{"compound": "ScAl3", "space_group": "#221", "system": "freestanding 1.3 nm (110) film, 9 atomic layers thick, Al-terminated top and bottom, top side covered with 4.2 ordered F adatoms per nm²", "method": "r²SCAN", "perpendicular offset Δz of F above the highest-lying atom of the film [Å]": 1.21, "shortest F–Al adsorbate–substrate distance [Å]": 1.88}